Within HSE06 on r2SCAN geometries, an O atom (neighbours Ga at 1.97 Å (which has 5 O), Zn at 2.01 Å (4 O), Zn at 2.09 Å (4 O), In at 2.25 Å (5 O); 2.48 Å from the defect) at an O vacancy holding one H (charge +1; as H on metal; the missing O was bonded to 1 In, 1 Ga and 2 Zn; nearest metals Zn at 1.7 Å, Zn at 1.8 Å, Ga at 2.1 Å, In at 3.0 Å and Zn at 3.2 Å) in a-InGaZnO4 (cooling rate 3 K/ps) (remark: such values missed their lab check; a learned potential made the glass; includes a lasting rearrangement of the glass) is found to have a quadrupole coupling C_Q of ¹⁷O of -3.45 MHz and a field-gradient asymmetry η of 0.88.
an unsupported (001) nanosheet comprising 6 cationic layers of antipolar Pbca-HfO2 (indexed on a 10.0 × 5.2 × 5.0 Å cell, with 2 HF taken up on each face per 52 Å² cell) was studied in r2SCAN+rVV10 (remark: not checked against measurements), where its surface energy (mean of both faces, relative to the crystal and free HF at 0 K) equals 0.60 J/m², its energy relative to the bulk monoclinic (P21/c) phase and free HF at 0 K equals 185.2 meV per cation, its energy of the crystal that it was cut from relative to the bulk monoclinic (P21/c) phase equals 24.0 meV per cation and its energy change from the bare film (per HF taken up, negative if favorable) equals -2.621 eV.